First-principles data

[r²SCAN+SOC] rhombohedral La₂BiTe [R3̄m], bromine-on-tellurium substitution, sublattice concentration 1/7 (remark: doubtful: it includes the strain energy of another functional's geometry): energy of substitution = 0.53 eV
[TM] cubic Cs₂AgIrCl₆ [Fm3̄m], neutral interstitial copper, 30 atoms/cell: computed widest DOS gap near the Fermi level EF = 0.652 eV, computed energy gap between occupied and unoccupied states = 0.000 eV
[PET-OMAD-S (machine-learned potential)] tetragonal CaIn₂Ir₄Ge₄ [I4̄2m] (remark: without LO-TO splitting): highest phonon wavenumber at q = 0 (without LO–TO splitting) = 303 cm-1
[PET-OMAD-S (machine-learned potential)] tetragonal Ca₄GeS₅ [I4]: Hill shear modulus = 37.01 GPa, E_VRH = 91.28 GPa, C11 = 125.1 GPa, C12 = 29.43 GPa, C13 = 19.43 GPa, C33 = 126.9 GPa
[r²SCAN+D3(BJ)] rhombohedral Sb₄Se₃ [R3̄m], neutral selenium vacancy defect (3-fold site), 28 atoms/cell: mean radial displacement of the defect's first coordination shell (positive outward) = -0.142 Å, maximum host-atom displacement = 0.160 Å
[HSE06] triclinic Pb₂SnS₂Se [P1]: computed widest DOS gap near the Fermi level EF = 0.263 eV, computed energy gap between occupied and unoccupied states = 0.263 eV
[PBEsol] tetragonal BaFeSi₃(1 0 0) surface [I4mm], 8.5-Å-thick slab: specific surface energy = 0.94 J m⁻²
[PET-OMAD-S (machine-learned potential)] ZnCP2 [I-42d]: bulk modulus = 34 GPa
[r²SCAN] tetragonal MgAu₅Cu₄(1 1 0) surface [P4/mmm], 9.0-Å-thick slab: mean nearest-neighbour (NN) spacing = 2.644 Å, height difference between the highest and lowest nuclei in the film = 7.034 Å, shortest interatomic distance = 2.606 Å
[optB88-vdW] orthorhombic SrO₂ [Cmcm], lutetium-on-strontium substitution, sublattice concentration 1/12: cell spin magnetic moment = 1 μB, largest on-site spin moment = 0.401 μB
[PBEsol] orthorhombic Ta₂O₅ [Cmmm], cerium-on-tantalum substitution, sublattice concentration 1/12: energy of substitution = 1.91 eV
[r²SCAN] MgY2Zn3Cd [Cm]: cell volume per atom = 21.0 Å³/atom
[r²SCAN+rVV10] tetragonal LaZnNiGe₂ [I4̄m2]: enthalpy of formation = -0.66 eV per atom
[r²SCAN] rhombohedral In₆AlP₆Sb [R3m], neutral phosphorus vacancy defect (site 3 of 6), 42-atom simulation cell, with respect to the elemental phases (remark: doubtful): energy of formation = 2.40 eV
[r²SCAN+D3(BJ)] trigonal PbZnS₂ [P3m1], phosphorus-on-sulfur substitution (site 4 of 4), sublattice concentration 1/16: unit-cell parameter a = 3.854 Å, cell length c = 14.98 Å, mean dopant–neighbour distance over the 3 closest atoms = 2.631 Å, relative variation of the volume per atom = -1.967 %
[vdW-DF2] ZrNiGa [P-62m], (10-10) surface, 5.9 Å film: work function φ = 4.10 eV